Computed values

rVV10 gives C6H14N4O4S2 in P-1 (at 1 GPa) a calculated min. direct gap of 2.259 eV. HSE06 predicts that Pb<sub>2</sub>Zn<sub>2</sub>SSe<sub>3</sub> in R3m, No. 160 has a calculated min. direct gap of 1.721 eV. HSE06+D3 predicts that LiAsO2 in P21/m has a calculated min. direct gap of 4.146 eV. HSE12 gives Cs2PoI6 in Fm-3m (+1.5% biaxial strain in the (110) plane) a calculated min. direct gap of 2.807 eV.